Calculated properties

According to hybrid DFT (HSE06), Sb in place of Si at the interface of C49-TiSi2(021) on Si(110) (1.19×10¹⁴ per cm²) (remark: the contact is strongly strained; the reference site may not be converged; an idealized interface; the same calculation in r2SCAN failed its lab check) has a segregation energy (from the interior of Si) of -1.52 eV, a segregation energy (from the interior of C49-TiSi2) of -1.55 eV and a partition energy (inside C49-TiSi2 less inside Si) of 0.02 eV.